First-principles data

crystal, symmetry, case, theory, remark, result
Cs3FeBr5, I4/mcm, "Se substituting for Br (next to 1 Fe), 1 in 20", PBEsol, -, substitutional energy 1.2 eV
ScYN2, #166, "(10-10) surface, t_film = 6.7 Å", r²SCAN, -, surface energy γ 3.0 J/m2
AlZn4Cu4, #139, -, PBEsol, -, density of states within about 0.4 eV of the Fermi energy 0.242 states/eV per atom
VCu2S4, -, "arsenic dopant on a sulfur site in a sheet, 1-in-16 replacement", HSE06, doubtful, electron work function 6.3 eV
SnSc4GeN, #63, -, BEEF-vdW, doubtful: it includes the strain energy of another functional's geometry, ΔH_mix relative to Sc4Sn2N (I4/mmm) and Sc4Ge2N (I4/mmm) 16.77 meV atom⁻¹
Li2SrAsH, Cmcm, -, HSE06, -, heat of formation -0.8 eV atom⁻¹
Cd2BeSeTe2, #44, "(100) surface, t_film = 8.4 Å", r²SCAN, -, electron affinity (EA) 3.6 eV
SrMgPd2, R-3m, "(11-20) surface, 9.0 Å film", vdW-DF-C09, -, surface energy γ 1.2 J/m2